subsurface interstitial O under the Si/Ti-terminated Ti5Si3(0001) surface (the most weakly bound atom of an adsorbed layer of 4.2 O atoms/nm² (2 per cell), with the others left on the surface, most stable site 2.15 to 4.3 Å deep) was studied in RPBE on rescaled rev-vdW-DF2 geometries (remark: the same calculation in rev-vdW-DF2 missed its lab check on pure metals; run without spin, though it may be magnetic), where its energy relative to O on the surface equals -1.88 eV.
subsurface interstitial O under the Ru(0001) surface (the most weakly bound atom of an adsorbed layer of 10.5 O atoms/nm² (6 per cell), with the others left on the surface, most stable site 2.15 to 4.3 Å deep) was studied in BEEF-vdW on rescaled rev-vdW-DF2 geometries (remark: the same calculation in rev-vdW-DF2 missed its lab check on pure metals), where its energy relative to O on the surface equals 3.24 eV.
subsurface interstitial O under the Sc-terminated ScSi(010) surface (axes c < a < b, the most weakly bound atom of an adsorbed layer of 10.3 O atoms/nm² (6 per cell), with the others left on the surface, most stable site up to 2.15 Å deep) was studied in rev-vdW-DF2 (remark: this method missed its lab check on pure metals; a whole plane shifted sideways, so it may depend on the slab's size; metastable, as a structure with another adatom moved lies lower; reference state: metastable, as a structure with a displaced host atom lies lower), where its energy relative to O on the surface equals 0.47 eV.